Calculated properties

At the rev-vdW-DF2 level, RhF adsorbed on the Rh (111) facet shows a shortest bond from adsorbate Rh to surface Rh of 2.44 Å and a d(Rh–F) in the adsorbate of 1.87 Å. According to harmonic transition-state theory on RPBE//rev-vdW-DF2, MoO2Cl2* → MoO2Cl* + Cl* on Mo(321) already carrying 10.8 × 10¹⁴ H adatoms/cm² (lateral cell area: 1.11 nm²) (remark: a pose with a barely broken bond is lower; an adsorbed state may be short-lived; it may split as it lands; the layer rearranges into a higher form than its reference, and a lower one may exist; may be too fast, as any rise to the separated fragments isn't counted) has a log10 of the forward rate coefficient in s⁻¹ at 200 °C of 13.0, a log10 of the forward rate coefficient in s⁻¹ at 300 °C of 13.1 and a log10 of the forward rate coefficient in s⁻¹ at 400 °C of 13.1.